Computed values

Compound  Symmetry  Case  Theory  Remark  Result
Ta₂GaC MAX phase  P6₃/mmc, No. 194  -  MACE-MPA-0 (machine-learned potential)  -  enthalpy of formation -0.55 eV/atom
rhombohedral BiTlSe₃  R3m, No. 160  -  r²SCANh  -  calculated lowest direct bandgap 1.254 eV
trigonal BaSi2  P-3m1  -0.75% biaxial strain in the (11-20) plane  r2SCAN  doubtful  direction-averaged ρλ 26.31 10⁻¹⁶ Ω m²
rhombohedral Ag₂TlBiCl₆  R3, No. 146  (0001)-plane biaxial strain: +3%, cell clamped out of plane  r²SCAN+SOC  -  ΔE vs. the undeformed cell 8.810 meV/atom; mean in-plane stress σ_∥ (positive = tensile) 1.521 GPa